Si₀.₅Ge₀.₅(100)(2×1)-H with all dimer atoms singly H-terminated, reaction Si-H* + Sn(NMe2)4 → Si-Sn(NMe2)3* + HNMe2 (ligand exchange on a hydrogen-ended surface), 1.22 nm² cell / HSE06-D3(BJ)//r²SCAN+rVV10 (remark: not checked against measurements; one random arrangement of the alloy) / adsorption energy before reaction (negative if bound) -0.83 eV / reaction energy (from the separated reactants to the separated products) -1.11 eV / reaction energy (from the separated reactants to the separated products, at the best site found) -1.45 eV / reaction energy (from the separated reactants to the adsorbed products, before desorption) -0.91 eV
hydrogen-terminated germanium (110) with one Ge-H bond per top-layer atom, etch step (*Ge)(*GeH)2Ge(OH) + HF(g) → (*GeH)2GeF(OH) + *GeH (HF breaking the Ge-Ge back bond), 1.36 nm² cell / HSE06-D3(BJ)//r²SCAN+rVV10 with a ωB97M-V cluster correction (remark: not checked against measurements) / adsorption energy before reaction (negative if bound) -0.51 eV / reaction energy (from the separated reactants to the product) -0.01 eV
F-terminated α-Al₂O₃(0001) (15.3 F/nm²), ligand transfer F* + BI3 → I* + BFI2, which hands I to a top Al atom (originally bonded to 3 O and 3 F), 1.37 nm² cell / r²SCAN+rVV10 (remark: not checked against measurements) / adsorption energy before reaction (negative if bound) -0.40 eV / reaction energy (from the separated reactants to the separated products, in the surface's lowest form found) 1.14 eV
β-phase Si₃N₄(0001) with mixed surface termination, 6.0 NH₂ plus 6.0 NH per nm², etch step (*N)2(*NH)Si(NH2) + HBr(g) → (*N)2(*NH)SiBr + NH3(g) (HBr replacing NH2), 1.50 nm² cell / ωB97M-V//r²SCAN+rVV10 (remark: not checked against measurements; a proton is already shared or passed in the adsorbed state) / adsorption energy before reaction (negative if bound) -1.07 eV
hydrogen-terminated silicon (111) with one Si-H bond per top-layer atom, etch step (*Si)3Si(CH3) + H2O(g) → (*Si)2Si(CH3)(OH) + *SiH (H2O breaking the Si-Si back bond), 1.15 nm² cell / HSE06-D3(BJ)//r²SCAN+rVV10 with a CCSD(T) cluster correction (remark: not checked against measurements) / adsorption energy before reaction (negative if bound) -0.11 eV / reaction energy (from the separated reactants to the product) 0.32 eV
hydroxylated α-cristobalite SiO₂(101) with 4.9 single silanols per nm², reaction O-Cr(acac)2* + H2O → O-Cr(OH)(acac)* + Hacac (co-reactant's ligand exchange; following O-H* + Cr(acac)3 → O-Cr(acac)2* + Hacac; the grafted Cr is bonded to one O and one OH of the surface), 1.63 nm² cell / r²SCAN+rVV10 (remark: not checked against measurements) / adsorption energy before reaction (negative if bound) -0.89 eV / reaction energy (from the separated reactants to the separated products) 2.09 eV / reaction energy (from the separated reactants to the separated products, at the best site found) 1.50 eV / reaction energy (from the separated reactants to the adsorbed products, before desorption) 0.20 eV / desorption energy of the gaseous product 1.89 eV
adsorbate-free Al(111), reaction AlMe3 → AlMe2* + Me* (dissociative adsorption), 1.10 nm² cell / RPBE//r²SCAN+rVV10 (remark: not checked against measurements) / adsorption energy before reaction (negative if bound) 0.17 eV / reaction energy (from the separated reactants to the product) 0.28 eV
fluorinated In₂O₃(111) surface of the bixbyite phase at a F coverage of 3.4 nm⁻², ligand transfer F* + GaCl3 → Cl* + GaFCl2, which hands Cl to a top In atom (originally bonded to 3 O and 3 F), 1.78 nm² cell / RPBE//r²SCAN+rVV10 (remark: not checked against measurements; the reagent may bind far more strongly at the surface's O) / adsorption energy before reaction (negative if bound) -0.73 eV